Computed values

[PBE+D3(BJ)] GeScSbSe4 (R3m, rhombohedral): volume = 23.6 Å³ per atom
[CHGNet 0.3.0 (machine-learned potential)] Ba2LuNbO6 (P4/mmm, tetragonal), P4/mmm chemical order, 33% hetero-pairs: volume = 15.2 Å³ per atom
[r²SCAN] ScAl3O6 (R3): volume = 9.2 Å³ per atom
[GFN1-xTB (tight binding)] W3ReS8 (P-6m2) (remark: doubtful: it relaxed to a cell whose proportions differ from the given one's by over 8%): volume = 17.2 Å³ per atom